DFT results

Task: estimate the r²SCAN result for Th2O2SeS (P4mm, tetragonal).
Answer: cell volume per atom 18.6 Å³/atom

Q: What does r2SCAN+rVV10 give for Al2BaTeBr6 (P1, triclinic)?
A: The cell volume per atom is 34.8 Å³/atom.

Q: What does r²SCAN give for YbNiH2 (P4/mmm)?
A: The cell volume per atom is 10.2 Å³/atom.

Q: What does r²SCAN give for ThSeS (P21/m, monoclinic)?
A: The cell volume per atom is 33.6 Å³/atom.

Task: estimate the PBE result for BiSrLiTe (I4/mmm, tetragonal).
Answer: cell volume per atom 30.2 Å³/atom

Task: estimate the r2SCAN+rVV10 result for ZnMgSrTe (F-43m, cubic).
Answer: cell volume per atom 27.9 Å³/atom

Task: estimate the r²SCAN result for CoTcTaSc (F-43m, cubic).
Answer: cell volume per atom 15.4 Å³/atom

Task: estimate the PBE result for SnB2O3F2 (P31m).
Answer: cell volume per atom 11.2 Å³/atom

Task: estimate the HSE06 result for Cs2TlAlH6 (Fm-3m).
Answer: cell volume per atom 17.4 Å³/atom

Task: estimate the r²SCAN result for CdHg2 (P6222, hexagonal).
Answer: cell volume per atom 23.7 Å³/atom

Task: estimate the PBEsol result for CuLa2 (C2/m, monoclinic).
Answer: cell volume per atom 27.9 Å³/atom

Q: What does r²SCAN give for YTcSi (P4/nmm)?
A: The cell volume per atom is 19.2 Å³/atom.

Q: What does rev-vdW-DF2 give for bismuth telluroiodide (P-3m1, trigonal)?
A: The cell volume per atom is 38.3 Å³/atom.

Q: What does r²SCAN give for TlPbO3 (R3c)?
A: The cell volume per atom is 15.2 Å³/atom.

Q: What does r²SCAN give for RbCs2SbO3 (P21, monoclinic)?
A: The cell volume per atom is 26.1 Å³/atom.

Q: What does r²SCAN give for TlLi2As (R3m, rhombohedral)?
A: The cell volume per atom is 20.1 Å³/atom.